Computed values

orthorhombic La-Pd-Ga compound La2PdGa (space group Amm2); SevenNet-l3i5 (machine-learned potential) (remark: doubtful: it relaxed to a cell whose proportions differ from the given one's by over 8%); incompressibility: 52 GPa